Computed values

HSE06 hybrid DFT predicts that TaNb (Fd-3m) has an enthalpy of formation of 0.00 eV per atom.

revPBE0 gives CdB2TiO6 (R-3) a c33 of 159.8 GPa, a c44 of 41.90 GPa, a ν_H of 0.304, a speed of sound (longitudinal, polycrystalline) of 7.144 km s⁻¹, a transverse sound velocity v_t of the polycrystalline aggregate of 3.794 km s⁻¹ and an elastic-constant Debye temperature T_D of 580.4 K.

HISS predicts that Zr3Cu (P4/mmm) (remark: doubtful) has an average Fermi velocity of 3.095 10⁵ m/s.

DFT (PBEsol) gives AlIn5N6 (R3) an elastic-constant Debye temperature T_D of 420.0 K.

DFT (PBEsol) predicts that Ir2Ni (Immm) has a density of states within about 0.2 eV of the Fermi energy of 1.110 states/eV per atom, an average Fermi velocity of 3.647 10⁵ m/s, a Voigt–Reuss–Hill shear modulus of 172.8 GPa, an E_VRH of 442.9 GPa, a ν_H of 0.282 and a speed of sound (longitudinal, polycrystalline) of 5.473 km s⁻¹.

GFN1-xTB (tight binding) predicts that In5P2As2Sb (Cm) (+0.8% uniaxial strain parallel to [100]) has a strain energy of 0.302 meV atom⁻¹ and a uniaxial normal stress (compression negative) of 0.430 GPa.

DFT (PBEsol) gives Ca2HfTaSb4 (P2/m) a lowest ω_opt(Γ) (< 0 if imaginary) of 34.17 cm-1.

DFT (PBEsol) gives NbW4RuC6 (P-6m2) (remark: doubtful) a total EPC strength λ of 0.401.

DFT (PBEsol) gives HfTiAu2 (P4mm) ((001) plane strained biaxially by -2.25%) a mean atomic volume of 17.3 Å³/atom.

GW (G₀W₀@HSE06) gives HfZrS4 (P-3m1) (2/2 superlattice) a calculated E_g of 1.97 eV.

DFT (PBEsol) predicts that CsSr2O6I (R3) has an incompressibility of 61 GPa.

DFT (PBEsol) gives HfV3Ga2C2 (P3m1) (in the HfV3Al2C2 lattice) a phonon-limited basal-plane resistivity at room temperature of 29.27 μΩ·cm, a c-axis electron-phonon resistivity at room temperature of 52.37 μΩ·cm, a total EPC strength λ of 0.284 and an electronic mean free path ℓ at room temperature of 5.800 nm.

r2SCAN meta-GGA predicts that Hf2ZrS6 (Cm) (+2% [100] uniaxial strain, lateral dimensions fixed) has a low-frequency dielectric constant of 33.8.

r2SCAN meta-GGA predicts that PtPd (P-6m2) has a mean atomic volume of 15.2 Å³/atom.

vdW-DF3-opt1 predicts that ReMoS3Te (P3m1) (at 3 GPa) has a density of states within about 0.2 eV of the Fermi energy of 0.346 states/eV per atom.

DFT (PBEsol) gives Mg3CdTeS3 (R3m) (-0.5% uniaxial strain parallel to [11-20]) a lowest ω_opt(Γ) (< 0 if imaginary) of 59.59 cm-1, a mean clamped-ion dielectric constant of 5.113 and a directionally averaged long-wavelength refractive index of 2.261.